Calculated properties

Crystal & Theory & log₁₀(p/cm⁻³) & log₁₀(compensating charge density/cm⁻³) & Chemical potential excess over saturation [eV] \\
\hline
4H-SiC, doped with 10^18.4 cm⁻³ Al, grown at 1850 °C with anion share 1 & HSE06 defect energies in mass action & 17.34 & 13.05 & -1.15 \\